{"compound": "RbBS3", "space_group": "P21/c", "system": "K incorporated on the Rb sublattice, 1 out of 8", "method": "HSE06", "ΔE_sub [eV]": 0.10}
{"compound": "Al3Ga4InAs8", "space_group": "Pm", "system": "Sn incorporated on the Al sublattice (site 1 of 3), 1 out of 6", "method": "HSE06", "remark": "doubtful", "ΔE_sub [eV]": 2.13}
{"compound": "AlIr3V2", "space_group": "P4/mmm", "system": "In incorporated on the Al sublattice, 1 out of 4", "method": "PET-OMat-S (machine-learned potential)", "ΔE_sub [eV]": 2.38}
{"compound": "GaInAg2Se2Te2", "space_group": "C2", "system": "Sb incorporated on the Se sublattice, 1 out of 8", "method": "HSE06", "remark": "doubtful: it includes the strain energy of another functional's geometry", "ΔE_sub [eV]": 1.64}
{"compound": "Au7Pd", "space_group": "Fm-3m", "system": "Cd incorporated on the Pd sublattice, 1 out of 4", "method": "LDA", "remark": "doubtful: it includes the strain energy of another functional's geometry", "ΔE_sub [eV]": -0.02}
{"compound": "Sr3Au4Cu2", "space_group": "C2/m", "system": "Zn substituting for Cu, 1 in 6", "method": "HSE06", "ΔE_sub [eV]": -0.29}
{"compound": "HfCr3", "space_group": "C2/m", "system": "Sc substituting for Hf (16-fold site), 1 in 9", "method": "mBEEF", "remark": "doubtful: it includes the strain energy of another functional's geometry", "ΔE_sub [eV]": 0.75}
{"compound": "GaCuZr", "space_group": "Pnma", "system": "Fe incorporated on the Cu sublattice, 1 out of 8", "method": "HSE06", "remark": "doubtful: this method may have relaxed the cell to another structure than the given one", "ΔE_sub [eV]": 1.06}
{"compound": "Cd3ZnSSe3", "space_group": "Pm", "system": "Au substituting for Cd (site 1 of 3), 1 in 12", "method": "LDA", "remark": "doubtful: it includes the strain energy of another functional's geometry", "ΔE_sub [eV]": 2.22}
{"compound": "Cs2SiF6", "space_group": "Fm-3m", "system": "B incorporated on the Si sublattice, 1 out of 4", "method": "r²SCAN", "remark": "doubtful", "ΔE_sub [eV]": 8.56}
{"compound": "ScBa2AsO6", "space_group": "Fm-3m", "system": "S incorporated on the O sublattice, 1 out of 24", "method": "PBEsol", "ΔE_sub [eV]": 4.32}
{"compound": "Rh3CuAl2", "space_group": "P4/mmm", "system": "Si substituting for Al, 1 in 8", "method": "SevenNet-0 (machine-learned potential)", "ΔE_sub [eV]": 0.15}